| crystal | case | theory | remark | static relative permittivity εr (lowest principal value) | middle eigenvalue of ε_static | highest principal value of the static permittivity tensor |
|---|---|---|---|---|---|---|
| perovskite SrZrO3 with 1 Ce for Zr in 8 formula units | stress-free, space group P-1, pseudocubic axes a ≤ b ≤ c, single domain at 0 K and fixed strain | r²SCAN+rVV10 with PBEsol's Born charges and ε∞ | this method missed its lab check | 32.1 | 33.4 | 40.4 |
| anatase TiO2 with 4 P for Ti and 1 Ti vacancy in 12 formula units | lowest arrangement found, stress-free, space group P1, the ideal anatase cell's axes a ≤ b, single domain at 0 K and fixed strain | r²SCAN+rVV10 with PBEsol's Born charges and ε∞ | this method missed its lab check; the anatase cell is partly reconstructed | 15.6 | 19.4 | 26.9 |
| perovskite cell of 8 BaZrO3 units with 1 of its zirconium atoms replaced by silicon | unstressed, P1 symmetry, axes ordered a ≤ b ≤ c (pseudocubic), single domain, 0 K, fixed strain | DFT-LDA | the same calculation in r2SCAN+rVV10 missed its lab check; a very soft mode makes the permittivity uncertain along one axis; functionals disagree over twofold along one direction; functionals disagree on how polar it is | 134 | 200 | 212 |
| perovskite (SrHfO3)_8 cell with 1 O missing and Er occupying 2 of the Hf positions | lowest-energy configuration found, zero stress, space group Pm, pseudocubic axes a ≤ b ≤ c, single-domain response at 0 K and constant strain | r²SCAN+rVV10 with PBEsol's Born charges and ε∞ | this method missed its lab check | 22.6 | 25.7 | 29.3 |
| NaCl-type MgO supercell (16 f.u.) with 2 Zr and 4 Li substituting for Mg | most stable ordering found, relaxed to zero stress, space group C2/m, pc axes ordered a ≤ b ≤ c, single domain at 0 K, clamped lattice | r²SCAN+rVV10 with PBEsol's Born charges and ε∞ | this method missed its lab check; r2SCAN+rVV10 misses the rise in permittivity seen in real (Be,Mg)O films | 12.9 | 13.1 | 14.0 |
| Ruddlesden-Popper Sr5Ti4O13 with 2 Sr replaced by Ba per 2 formula units | lowest arrangement found, stress-free, space group Cc, the ideal Ruddlesden-Popper cell's axes a ≤ b, single domain at 0 K and fixed strain | GGA-PBEsol | the same calculation in r2SCAN+rVV10 missed its lab check; functionals disagree on whether it's polar; the cell is polar, so this may be a frozen ferroelectric's response | 54.8 | 227 | 360 |